1. Ag$_{3}$InP$_{2}$O$_{8}$ in C2/m, No. 12: r2SCAN shifted to the HSE06 gap optical absorption edge at 1 μm⁻¹ (direct transitions only) 4.08 eV, calculated optical absorption onset relative to E$_{g}$ 1.10 eV, optical absorption edge at 10 μm⁻¹ (direct transitions only) 5.70 eV, absorption coefficient at 589 nm from direct transitions 0.00 per μm, ideal PCE at 0.5 μm absorber thickness (direct transitions only) 0.3 %
2. Mg$_{2}$CrO$_{5}$B in Pbam, No. 55: r2SCAN+U shifted to the HSE06 gap optical absorption edge at 1 μm⁻¹ (direct transitions only) 5.28 eV, calculated optical absorption onset relative to E$_{g}$ 0.28 eV, optical absorption edge at 10 μm⁻¹ (direct transitions only) 6.36 eV, absorption coefficient at 589 nm from direct transitions 0.00 per μm, ideal PCE at 0.5 μm absorber thickness (direct transitions only) 0.0 %
3. MgPb$_{2}$Ba$_{3}$O$_{6}$ in P$\bar{3}$m1, No. 164: r2SCAN shifted to the HSE06 gap optical absorption edge at 1 μm⁻¹ (direct transitions only) 3.31 eV, calculated optical absorption onset relative to E$_{g}$ 0.43 eV, optical absorption edge at 10 μm⁻¹ (direct transitions only) 3.52 eV, absorption coefficient at 589 nm from direct transitions 0.00 per μm, ideal PCE at 0.5 μm absorber thickness (direct transitions only) 1.9 %
4. C$_{12}$H$_{8}$Cl$_{2}$CuN$_{4}$ in P2$_{1}$/c, No. 14: r2SCAN+rVV10 shifted to the HSE06 gap optical absorption edge at 1 μm⁻¹ (direct transitions only) 3.45 eV, calculated optical absorption onset relative to E$_{g}$ 0.04 eV, optical absorption edge at 10 μm⁻¹ (direct transitions only) 5.15 eV, absorption coefficient at 589 nm from direct transitions 0.00 per μm, ideal PCE at 0.5 μm absorber thickness (direct transitions only) 0.9 %
5. C$_{26}$H$_{32}$N$_{2}$O$_{8}$ in P$\bar{1}$, No. 2: r2SCAN+rVV10 shifted to the HSE06 gap optical absorption edge at 1 μm⁻¹ (direct transitions only) 4.48 eV, calculated optical absorption onset relative to E$_{g}$ 0.22 eV, optical absorption edge at 10 μm⁻¹ (direct transitions only) 4.71 eV, absorption coefficient at 589 nm from direct transitions 0.00 per μm, ideal PCE at 0.5 μm absorber thickness (direct transitions only) 0.0 %
6. potassium tricyanomethide (KC$_{4}$N$_{3}$) in P$\bar{1}$, No. 2: r2SCAN shifted to the HSE06 gap optical absorption edge at 1 μm⁻¹ (direct transitions only) 5.16 eV, calculated optical absorption onset relative to E$_{g}$ 0.05 eV, optical absorption edge at 10 μm⁻¹ (direct transitions only) 6.07 eV, absorption coefficient at 589 nm from direct transitions 0.00 per μm, ideal PCE at 0.5 μm absorber thickness (direct transitions only) 0.0 %
7. C$_{4}$H$_{9}$NO$_{4}$S in Pc, No. 7: r2SCAN+rVV10 shifted to the HSE06 gap optical absorption edge at 1 μm⁻¹ (direct transitions only) 5.90 eV, calculated optical absorption onset relative to E$_{g}$ 0.45 eV, optical absorption edge at 10 μm⁻¹ (direct transitions only) 7.22 eV, absorption coefficient at 589 nm from direct transitions 0.00 per μm, ideal PCE at 0.5 μm absorber thickness (direct transitions only) 0.0 %
8. NaCoC$_{2}$O$_{6}$ in R$\bar{3}$, No. 148: r2SCAN+U shifted to the HSE06 gap optical absorption edge at 1 μm⁻¹ (direct transitions only) 4.23 eV, calculated optical absorption onset relative to E$_{g}$ 0.06 eV, optical absorption edge at 10 μm⁻¹ (direct transitions only) 4.28 eV, absorption coefficient at 589 nm from direct transitions 0.00 per μm, ideal PCE at 0.5 μm absorber thickness (direct transitions only) 0.0 %
9. AcH(CN2) in Cmcm: r2SCAN shifted to the HSE06 gap optical absorption edge at 1 μm⁻¹ (direct transitions only) 4.64 eV, calculated optical absorption onset relative to E$_{g}$ 0.05 eV, optical absorption edge at 10 μm⁻¹ (direct transitions only) 5.08 eV, absorption coefficient at 589 nm from direct transitions 0.00 per μm, ideal PCE at 0.5 μm absorber thickness (direct transitions only) 0.0 %
10. SnLi$_{2}$GeBr$_{6}$ in R3, No. 146: r2SCAN+rVV10 shifted to the HSE06 gap optical absorption edge at 1 μm⁻¹ (direct transitions only) 3.75 eV, calculated optical absorption onset relative to E$_{g}$ 0.11 eV, optical absorption edge at 10 μm⁻¹ (direct transitions only) 3.95 eV, absorption coefficient at 589 nm from direct transitions 0.00 per μm, ideal PCE at 0.5 μm absorber thickness (direct transitions only) 0.4 %
11. VRb$_{2}$OF$_{5}$ in I4mm, No. 107: r2SCAN shifted to the HSE06 gap optical absorption edge at 1 μm⁻¹ (direct transitions only) 5.57 eV, calculated optical absorption onset relative to E$_{g}$ 0.63 eV, optical absorption edge at 10 μm⁻¹ (direct transitions only) 5.96 eV, absorption coefficient at 589 nm from direct transitions 0.00 per μm, ideal PCE at 0.5 μm absorber thickness (direct transitions only) 0.0 %
12. C$_{17}$H$_{15}$BrOS in P2$_{1}$, No. 4: r2SCAN+rVV10 shifted to the HSE06 gap optical absorption edge at 1 μm⁻¹ (direct transitions only) 3.40 eV, calculated optical absorption onset relative to E$_{g}$ 0.09 eV, optical absorption edge at 10 μm⁻¹ (direct transitions only) 3.42 eV, absorption coefficient at 589 nm from direct transitions 0.00 per μm, ideal PCE at 0.5 μm absorber thickness (direct transitions only) 1.3 %